We ran r2SCAN on the (001) surface of Ti4WSi5As5 (P4/n) and found that its surface energy γ is 0.86 J/m².
We ran r2SCAN+rVV10 on a Br$_{8}$Cd$_{2}$Sb$_{4}$Si(11$\bar{2}$0) slab (#156) and found that its surface energy γ is 0.41 J/m².
We ran r2SCAN on an Ir$_{2}$Si(001) slab (#62) and found that its surface energy γ is 2.16 J/m².
We ran r2SCAN on a Ge$_{2}$O$_{9}$Ta$_{2}$(111) slab (#15) and found that its surface energy γ is 1.01 J/m².